Calculated properties

Q: What does HSE06 give for MoPt<sub>3</sub> (space group No. 166)?
A: The computed energy band gap is 0.0 eV.

Q: What does HSE06 give for GaAl3As2P2 (space group P3m1)?
A: The computed energy band gap is 2.1 eV.

Task: estimate the PBEsol result for Sc4In3N7 (space group R3m) (-4.5% uniaxial strain along [0001]) (remark: without LO-TO splitting).
Answer: highest optical phonon frequency at Γ 632 cm⁻¹

Q: What does r2SCAN give for LaHgSi (space group No. 194)?
A: The density of states N(E) averaged over approximately E<sub>F</sub> ± 0.2 eV is 0.555 states/eV per atom, the G<sub>VRH</sub> is 51.67 GPa, the isotropic Young's modulus in the Voigt–Reuss–Hill (VRH) scheme is 127.5 GPa, the C11 is 168.2 GPa, the C12 is 59.30 GPa and the C13 is 41.61 GPa.

Task: estimate the optPBE-vdW result for As<sub>2</sub>Se<sub>3</sub> (arsenic(III) selenide) (space group No. 166) (+2.4% biaxial strain parallel to (0001)).
Answer: strain energy per atom 8.570 meV per atom and half-trace of the in-plane stress tensor (compression negative) 2.298 GPa

Q: What does r2SCAN give for MgY<sub>2</sub>Ag (space group No. 123)?
A: The density of states N(E) averaged over approximately E<sub>F</sub> ± 0.2 eV is 0.910 states/eV per atom and the avg. Fermi velocity v<sub>F</sub> is 3.063 10⁵ m/s.

Task: estimate the r2SCAN result for NaLi<sub>2</sub>BiI<sub>6</sub> (space group No. 146) (-1.5% biaxial strain parallel to (0001)).
Answer: computed energy band gap 3.1 eV

Q: What does r2SCAN give for Ni6Zn2N (space group Fm-3m)?
A: The density of states N(E) averaged over approximately E<sub>F</sub> ± 0.2 eV is 0.642 states/eV per atom.

Task: estimate the PBEsol result for NaLa2TlTe4 (space group P2/m) (remark: without LO-TO splitting).
Answer: highest optical phonon frequency at Γ 147 cm⁻¹

Q: What does r2SCAN give for Sr<sub>4</sub>HfGe<sub>3</sub>O<sub>12</sub> (space group No. 2) (using the Ca<sub>4</sub>HfGe<sub>3</sub>O<sub>12</sub> cell parameters)?
A: The lowest zone-centre optic mode frequency (negative when imaginary) is 56.75 cm⁻¹, the mean high-frequency relative permittivity is 4.008 and the directionally averaged long-wavelength refractive index is 2.002.

Task: estimate the PBEsol result for Rb2Pt (space group Fm-3m) (on the lattice of Cs2Pt).
Answer: computed energy band gap 1.4 eV

Task: estimate the r2SCAN result for LiAgSe (space group No. 216) (using the LiAgTe cell parameters).
Answer: lowest zone-centre optic mode frequency (negative when imaginary) 42.04 cm⁻¹